With PBEsol on HSE06 geometries, we obtain for the (F_{O} + F_{O}) complex in polar orthorhombic hafnium(IV) oxide in Pca21 (charge +1, spin 1/2, on the O site with 3 Hf at a mean 2.10 Å and the O site with 3 Hf at a mean 2.10 Å, about C1 symmetry, nucleus: O with 4 Hf at 2.12 to 2.22 Å, 2.12 Å from the atom with the most spin) (remark: this charge is never the stable one; the electron may be partly the host's own) a Fermi contact hyperfine coupling a_iso of ¹⁷O of -5.53 MHz, a ¹⁷O dipolar hyperfine coupling T (A∥ = a_iso + 2T) of -6.90 MHz, a ¹⁷O quadrupolar coupling constant CQ of 0.86 MHz and a net unpaired spin inside the atomic Voronoi polyhedron of 0.090 electrons.
With HSE06 ΔSCF on r2SCAN+rVV10 geometries, we obtain for a surface N atom (bonded to 2 Si, and to Ni of the adsorbate; 1.5 Å below the adsorbate-free surface's top heavy atom) beside the adsorbed product of the step N-H* + NiCp2 → N-Ni(C5H5)* + CpH on β-Si3N4(0001) slab terminated by 6.0 NH2 and 6.0 NH per square nanometer of surface (adsorbate coverage of 0.67 per nm²) (remark: its lab check passed, but had no case like this; the product may have lower forms) a N 1s BE (vs. E_vac of the adsorbate-free surface, one-point calibration to experiment) of 399.52 eV and a N 1s core-level shift with respect to the substrate line of -0.92 eV.
With r2SCAN, we obtain for cubic ZnS (F-43m) doped with Br on 3.12% of the S sites (8.0×10²⁰ cm⁻³) (periodic dopants in charge state q = 0, undoped lattice parameters from r2SCAN, w/o SOC) (remark: not checked against measurements; the Fermi level is uncertain; the sampled k-points may miss some valleys) a Fermi energy EF above the conduction-band minimum (CBM) of 1.002 eV.
With PBEsol, we obtain for tetragonal (P42/nmc) Hf0.5Zr0.5O2:Al,H with Al at a cation-site fraction of 3.12% and H at an anion-site fraction of 1.56% (stress-free, Zr16Hf15AlO63H SQS supercell, one configuration) (remark: the same calculation in r2SCAN+rVV10 missed its lab check; the cell is held, and may deform if free; functionals disagree widely) a mean strain-clamped static permittivity, electronic plus ionic of 54.5, a lowest eigenvalue of the clamped static dielectric tensor of 19.5, an ε2^S (static, ε1^S ≤ ε2^S ≤ ε3^S, principal values) of 68.6 and a largest principal static dielectric constant at fixed strain of 75.3.
Calculations on an In atom (bonded to 5 O at 2.06 to 2.19 Å; 3.3 Å from the defect's centre; 1.3 Å into the amorphous In2O3 from the interface) at an O vacancy with 2 La in place of 2 Hf beside it (charge 0; 1.6 Å into the amorphous HfO2 from the interface) in a stack of a-HfO2/a-In2O3 stack with r2SCAN ΔSCF on HSE06 geometries (remark: atoms' shifts narrowly missed their lab check; one small model of the interface; includes a wider rearrangement of the stack) yield an indium 3d binding energy minus its average over the interior of the amorphous In2O3 lacking the defect of 0.30 eV.
Calculations on AlH(CH3)F + HF → AlHF2 + CH4 (gas-phase protonolysis) with PW6B95-D3(BJ)//ωB97X-D3(BJ) (remark: the same calculation in ωB97M-V missed its lab check on activation energies) yield a ΔH‡(298 K) relative to separated reactants on the singlet surface of -23.8 kJ mol⁻¹.
With rev-vdW-DF2, we obtain for the decomposition of adsorbed SiClN(C(CH3)(NCH3))(CH3) to adsorbed N,N'-dimethylacetamidinate and adsorbed SiCl over the Co/Si-terminated (110) surface of CoSi2 (Me-amd: N,N'-dimethylacetamidinate) (remark: not checked against measurements) a ΔE of reaction with adsorbates at infinite separation of -0.54 eV.
Calculations on an O atom (bonded to 3 Ga at 1.84 to 1.89 Å) in amorphous In-Ga-O with In:Ga = 1:2 (pristine structure from quench run 3) with r2SCAN (remark: such values missed their lab check; a learned potential made the glass) yield a NQCC C_Q for ¹⁷O of 6.45 MHz and a η (EFG) of 0.25.
With r2SCAN+rVV10, we obtain for the reaction O-GaMe2* + glycol → O-GaMe(OCH2CH2OH)* + CH4 (co-reactant's ligand exchange; following O-H* + GaMe3 → O-GaMe2* + CH4; the grafted Ga is bonded to one O and one OH of the surface) on α-cristobalite SiO2(101) with 4.9 single silanols per nm² (1.63 nm² cell) (remark: includes a rearrangement of the surface) a ΔZPE_ads (pre-reaction state) of 0.02 eV.
Calculations on Rh_{Ta} in orthorhombic tritantalum pentanitride (Ta3N5) in Cmcm (occupying 8f with 6 N neighbours at an average 2.09 Å) with r2SCAN with HSE06 band edges yield a zero-phonon line (ZPL) for hole capture at q = -2 of 1.21 eV, a Franck–Condon shift for hole capture at charge -2 of 0.36 eV, an avg. phonon energy (h⁺ capture at q = -2) of 71 meV, a Huang–Rhys factor (lower bound) for hole capture in the -2 charge state of 5.0, a classical activation energy for non-radiative capture of a hole by the defect with charge -2 of 0.50 eV and an emission linewidth at 300 K for hole capture by the -2 charge state of 0.40 eV.
Calculations on the indium impurity atom on the (111) facet of cubic cobalt metal (Co) in Fm-3m (indium coverage of one atom per 7.3 Å of step, on unreconstructed vicinal (332) with terraces of width 11.3 Å and close-packed B steps exposing triangular microfacets) with PBEsol (remark: the same calculation in r2SCAN+rVV10 missed its lab check) yield a terrace-to-step segregation energy (lowest-energy site on each, positive for enrichment at steps) of 0.34 eV, a change in step formation energy per unit length when In moves from a terrace site to a step site of -47 meV/Å, a log10 of the step-to-terrace site occupancy ratio (most stable site of each, dilute Boltzmann estimate at 25 °C) of 5.8, a log10 of the step-to-terrace site occupancy ratio (most stable site of each, dilute Boltzmann estimate at 200 °C) of 3.6 and a log10 of the step-to-terrace site occupancy ratio (most stable site of each, dilute Boltzmann estimate at 400 °C) of 2.6.
With r2SCAN+rVV10 on rescaled rev-vdW-DF2 geometries, we obtain for a single antimony solute atom on a substitutional site 2.5 Å below the (111) surface of molybdenum (remark: the same calculation in rev-vdW-DF2 missed its lab check on pure metals) a substitution energy E_sub with SbH3 gas minus 3/2 H2 as the Sb reservoir and solid Mo as the Mo reservoir of -0.04 eV and an energy of segregation from the corresponding site 5.2 Å deep to this site (negative if favorable) of 0.28 eV.
With r2SCAN, we obtain for As_{O} in α-aluminum(III) oxide in R-3c (μ_tot(q = +5) = 0 μB, μ_tot(q = +4) = 1 μB) (remark: it has rearranged away from the named sites; an unsure charge correction; such energies were too low in their lab check) a vertical luminescence energy for conduction-band electron capture, initial defect charge +5 of 4.52 eV, a vertical electron photoionization energy of the defect in charge state +4 of 6.96 eV, an Eem^vert (h⁺ capture, initial q = +4) of 0.20 eV and a vertical photoionization energy for hole emission from charge state +5 of 2.63 eV.
Calculations on the gas-phase ligand exchange Ru(acac)3 + BH3 → RuH(acac)2 + BH2OC(CH3)(CHC(CH3)(O)) (acac: acetylacetonate) with transition-state theory with Eckart tunneling on ωB97M-V//ωB97X-D3(BJ) (remark: not checked against measurements; overstated, as the saddle lies below the reactants) yield a log10 of the high-pressure-limit rate constant (cm³ molecule⁻¹ s⁻¹) at 100 °C of -12.5, a log10 of the high-pressure-limit rate constant (cm³ molecule⁻¹ s⁻¹) at 200 °C of -12.9, a log10 of the high-pressure-limit rate constant (cm³ molecule⁻¹ s⁻¹) at 300 °C of -13.1 and a log10 of the high-pressure-limit rate constant (cm³ molecule⁻¹ s⁻¹) at 400 °C of -13.3.
With r2SCAN, we obtain for interstitial germanium atom at a 90° Shockley partial dislocation in cubic elemental silicon (Si) in Fd-3m (Burgers vector 1/6⟨112⟩, line along ⟨110⟩, glide plane (111), core structure: glide set, with the single-period reconstruction, one defect per 15.4 Å of line) (remark: this method missed its lab check; the clean core has a lower form, which was corrected for) a binding energy to the dislocation (positive = attractive) for a mid-gap Fermi level, charge state 0 at the core and +2 in the bulk of 2.12 eV, a binding energy to the dislocation in charge state 0 (positive = attractive) of 2.18 eV and a binding energy to the dislocation in charge state -1 (positive = attractive) of 2.47 eV.
With r2SCAN, we obtain for Re at an Ti site in a-Ti47N33O20 (averaged over the different sites) (remark: not checked against measurements; a learned potential made the glass; sites were chosen for an easy hop of the host's atom) a vacancy binding energy, Eb, with a neighbouring Ti vacancy (positive if attractive) of 0.02 eV.
With harmonic transition-state theory on r2SCAN+rVV10//rev-vdW-DF2, we obtain for the reaction SiH4* → SiH3* + H* on Rh(111) precovered with 2.5 Me-amd per nm² (1.57 nm² cell, Me-amd: N,N'-dimethylacetamidinate) (remark: the same calculation in rev-vdW-DF2 missed its lab check on clean surfaces' barriers; it may split as it lands; the path may rise further; only an estimate, as no saddle converged; the slab's lower magnetic state isn't used) a log₁₀ of the forward rate constant kf (s⁻¹) at 200 °C of 10.9, a log₁₀ of the forward rate constant kf (s⁻¹) at 300 °C of 11.0 and a log₁₀ of the forward rate constant kf (s⁻¹) at 400 °C of 11.1.
With r2SCAN, we obtain for Hf on La's site next to Sr on La's site in hexagonal La2O3 in P-3m1 (charge 0, on the O site with 4 La at 2.37 to 2.45 Å, atom: O with 1 Hf at 2.14 Å, 3 La at 2.58 to 2.81 Å and 1 Sr at 2.91 Å, 2.1 Å from the defect) a ground-state partial charge on oxygen from Bader analysis of -1.42 e and a change in O Bader charge relative to the perfect crystal of 0.02 e.
Calculations on chlorine diffusing interstitially in hexagonal AlCTa2 in P63/mmc (in the (001) plane, along the fastest axis) with r2SCAN+rVV10 + harmonic transition-state theory on rescaled r2SCAN geometries and vibrations (remark: not checked against measurements) yield a log₁₀[D(100 °C)/(m² s⁻¹)] of -38.7, a log₁₀[D(400 °C)/(m² s⁻¹)] of -24.0, a log₁₀[D(800 °C)/(m² s⁻¹)] of -17.3, an effective activation energy of diffusivity, −kB d(ln D)/d(1/T), at 400 °C of 2.43 eV and a common logarithm of the diffusion frequency factor D₀ in m²/s at 400 °C of -5.9.
Calculations on an O atom (bonded to 3 Ga; 2.53 Å from the defect) at an O vacancy holding one H (charge -1; as H on metal; the missing O was bonded to 1 In and 2 Ga; nearest metals Ga at 1.3 Å, Ga at 2.0 Å, In at 2.2 Å, Ga at 3.5 Å and Ga at 3.6 Å) in amorphous In-Ga-O with In:Ga = 1:5 with LAK on r2SCAN geometries (remark: such values missed their lab check; a learned potential made the glass; metals trap two of the electrons, and in HSE06 such forms are almost never as stable as charge +1) yield a NQCC C_Q for ¹⁷O of 4.16 MHz.
With RPBE//r2SCAN+rVV10, we obtain for the reaction NH2* + H* → NH* + H2(g) (elimination from an adsorbed fragment; the group's H leaves with the other site's H) at two bonded surface atoms (Al-NH2 and N-H) on otherwise adsorbate-free AlN(10-10) surface (cell cross-section 1.23 nm² parallel to the surface) (remark: not checked against measurements; a structure isn't fully relaxed; other bonds change too; the path's product lies well above the lowest; the surface rearranged as it relaxed) a reverse barrier from the adsorbed products of 0.85 eV.
With r2SCAN+rVV10//rev-vdW-DF2, we obtain for SiI2N(CH3)2(ads) → SiIN(CH3)2(ads) + I(ads) on Si-terminated Mo5Si3(110) (remark: not checked against measurements) a ΔE of reaction with adsorbates at infinite separation of -1.01 eV.
Calculations on a Zn atom (bonded to 3 O and 1 H; to 5 O without the defect; 1.67 Å from the defect) at an O vacancy holding one H (charge -1; as H on metal; the missing O was bonded to 1 Ga and 3 Zn; nearest metals Zn at 1.7 Å, Ga at 1.8 Å, Zn at 2.1 Å, Zn at 2.1 Å and Ga at 3.4 Å) in amorphous indium gallium zinc oxide with an atomic ratio of In:Ga:Zn = 1:3:6 with HSE06 on r2SCAN geometries (remark: such values missed their lab check; a learned potential made the glass; it may ionize in a larger cell; metals trap two of the electrons, and in HSE06 such forms are almost never as stable as charge +1) yield a QCC C_Q for Zn-67 of 17.3 MHz.
With DD-PBE0 on HSE06 geometries, we obtain for the (S_{O} + Na_{Zn}) complex in zinc monoxide (ZnO) (charge 0, spin 1/2, about C3v symmetry, nucleus: Na with 4 O at 2.13 to 2.54 Å and 1 S at 2.60 Å, part of the defect, 2.6 Å from the atom with the most spin) (remark: this charge is never the stable one) an e²qQ/h for ²³Na of 7.60 MHz and a net unpaired spin inside the atomic Voronoi polyhedron of 0.027 electrons.
Calculations on the bond-breaking step CH3CH(CH3)OH* → CH3CH(CH2)OH* + H* on oxygen-precovered ruthenium (0001), 9.8 O nm⁻² (1.02 nm² of surface per periodic cell) with r2SCAN+rVV10//rev-vdW-DF2 (remark: the same calculation in rev-vdW-DF2 missed its lab check on clean surfaces' barriers; the barrier may be too high, as the path starts above the reactants' lowest state; any barrier to entering the layer is left out) yield an energy of the activated complex relative to the reactant in the gas phase of -0.50 eV.
Calculations on hexagonal boron nitride (BN) in P63/mmc (layered hexagonal form, shear on (0001) in [1-100], remaining stress components zero) with r2SCAN+rVV10 yield a gap between the layers (at 0% shear strain) of 3.263 Å, a gap between the layers (at 1.4% shear strain) of 3.263 Å, a gap between the layers (at 3.5% shear strain) of 3.267 Å, a gap between the layers (at 5.2% shear strain) of 3.271 Å, a gap between the layers (at 6.1% shear strain) of 3.275 Å and a gap between the layers (at 7% shear strain) of 3.279 Å.
With DD-PBE0 on HSE06 geometries, we obtain for interstitial Ru in 4H-SiC in P63mc (4H polytype, charge +1, spin 1/2, about Cs symmetry, nucleus: Si with 4 C at 1.88 Å, 3.76 Å from the atom with the most spin) (remark: the isotropic part lacks core polarization) a ²⁹Si Fermi contact term of -28.5 MHz and an axial spin-dipolar term b of the ²⁹Si A-tensor (A∥ = a_iso + 2b) of -1.92 MHz.
Calculations on an antiparallel bilayer of CdI2-type PbCl2 sliding from AbC AcB to AbC BaC stacking (sites lettered from the bottom, anions in capitals) with rev-vdW-DF2 (remark: not checked against measurements) yield a shear domain wall energy γDW from the Frenkel-Kontorova model of 0.433 eV/nm, a tensile domain wall energy γDW from the Frenkel-Kontorova model of 0.705 eV/nm and a tensile DW width (FK model) of 3.19 nm.
With LDA + Kubo-Greenwood on PBEsol geometries, we obtain for randomly placed Sn atoms on Al sites in RuAl in Pm-3m (11.8 per 100 lattice sites, or 24% of the Al sites, atoms at rest, averaged over directions) (remark: the extrapolation to zero broadening is over 20% unsure) a residual (zero-temperature) resistivity of 2.8 micro-ohm cm and a residual resistivity per unit defect concentration of 0.24 μΩ cm per % of sites.
Calculations on Cu2O(111), starting from the clean surface, with 4.8 O per nm² each exchanged for 2 Cl (simulation cell with a 1.24 nm² cross-section parallel to the surface) with r2SCAN+rVV10 (remark: a rebuilt layer, which a real surface needn't reach) yield an E_VBM − E_vac for the upper half of the slab of -5.89 eV and a vacuum-referenced CBM projected on the upper half of the slab of -4.48 eV.
With transition-state theory on r2SCAN+rVV10, we obtain for the reaction OH* + MeOH → OMe* + H2O (surface group's replacement) on hydroxylated (010) surface of β-Ga2O3 with terminal and bridging OH densities of 5.8 and 5.8 nm⁻², respectively (cell cross-section 1.37 nm² parallel to the surface) (remark: not checked against measurements; the barrier may be largely the molecule's release from another site; the products lie above the transition state) a log10[k(400 °C)/s⁻¹], starting from the adsorbed state of 8.1.
With r2SCAN+rVV10//rev-vdW-DF2, we obtain for breakdown of Pt(PF3)2 already adsorbed on platinum (111) into Pt(PF3)* and PF3* (remark: this method puts whole depositions too far uphill) a ΔE of reaction with adsorbates at infinite separation of -0.18 eV.